[B2GP-PLYP-D3(BJ)//ωB97X-D3(BJ)] splitting of a free CH2FCHF2 molecule into neutral CH2FCHF and F fragments, parent molecule: 1,1,2-trifluoroethane (remark: not checked against measurements): 0 K bond dissociation energy = 4.96 eV
[r2SCAN-D4//ωB97X-D3(BJ)] Fe(PF3)2 → Fe(PF3) + PF3 (gas phase) (remark: not checked against measurements; a ground state's spin is unsure): 0 K bond dissociation energy = 1.47 eV
[B2GP-PLYP-D3(BJ)//ωB97X-D3(BJ)] dissociation of gaseous Co(OH) into Co and OH (remark: not checked against measurements): 0 K bond dissociation energy = 3.15 eV
[PBE0-D3(BJ)//ωB97X-D3(BJ)] splitting of a free GeH2Br molecule into neutral GeH2 and Br fragments (remark: not checked against measurements): 0 K bond dissociation energy = 2.61 eV
[ωB97M-V//ωB97X-D3(BJ)] the gas-phase dissociation N2H2 → NH + NH, parent molecule: diazene (remark: not checked against measurements): 0 K bond dissociation energy = 5.24 eV
[ωB97M-V//ωB97X-D3(BJ)] the gas-phase dissociation FeH(CO)3 → FeH(CO)2 + CO (remark: not checked against measurements; far from the other functionals; a ground state's spin is unsure): 0 K bond dissociation energy = 1.30 eV
[PBE0-D3(BJ)//ωB97X-D3(BJ)] gas-phase dissociation Ir(C5Me5)(cod) → Ir(cod) + C5Me5, cod: 1,5-cyclooctadiene (remark: not checked against measurements): 0 K bond dissociation energy = 4.98 eV
[B2GP-PLYP-D3(BJ)//ωB97X-D3(BJ)] splitting of a free SbI2 molecule into neutral SbI and I fragments (remark: not checked against measurements): 0 K bond dissociation energy = 2.06 eV
[ωB97M-V//ωB97X-D3(BJ)] gas-phase dissociation TMCTS → C3H13O4Si4 (SMILES C[SiH]1O[SiH]O[SiH](C)O[SiH](C)O1) + CH3, parent molecule: 2,4,6,8-tetramethylcyclotetrasiloxane (remark: not checked against measurements): 0 K bond dissociation energy = 4.14 eV
[CCSD(T)//ωB97X-D3(BJ)] gas-phase dissociation RhMe(CO)3 → RhMe(CO)2 + CO (remark: not checked against measurements): 0 K bond dissociation energy = 1.49 eV
[ωB97M-V//ωB97X-D3(BJ)] the gas-phase dissociation MoCl(NCMe) → Mo(NCMe) + Cl, NCMe: acetonitrile (remark: not checked against measurements; a ground state's spin is unsure): 0 K bond dissociation energy = 4.59 eV
[B2GP-PLYP-D3(BJ)//ωB97X-D3(BJ)] splitting of a free RhI3 molecule into neutral RhI2 and I fragments (remark: not checked against measurements; includes a large, rough spin-orbit shift; a ground state's spin is unsure): 0 K bond dissociation energy = 2.27 eV